DFT results

r2SCAN predicts that a dilute O_B center in manganese tetraboride (Pnnm) (remark: with a chemical potential of -0.09 eV for the replaced atom) has an enthalpy of dissolution of the solute from its elemental form of 0.14 eV.